Q: What does r²SCAN+rVV10 give for Cs2TeSe4 (C2/m)?
A: The density-of-states mass of conduction electrons is 0.64 m_e, the conduction band effective density of states Nc at room temperature is 1.3e+19 cm^-3, the energy separation between the two lowest conduction bands is 0.82 eV, the effective mass (holes) is 0.94 m_e, the valence-band density-of-states effective mass is 2.7 m_e and the effective density of states in the valence band at room temperature is 1.1e+20 cm^-3.